| crystal | system | method | remark | ⁶⁷Zn C_Q [MHz] |
|---|---|---|---|---|
| glassy InGaZnO4 | Zn atom (bonded to 4 O; 3.81 Å from the defect) at an O vacancy (charge 0; the missing O was bonded to 2 In and 2 Zn; nearest metals In at 1.4 Å, Zn at 1.8 Å, In at 2.4 Å, Zn at 2.8 Å and In at 3.8 Å) | HSE06 on r2SCAN geometries | such values missed their lab check; a learned potential made the glass | 36.1 |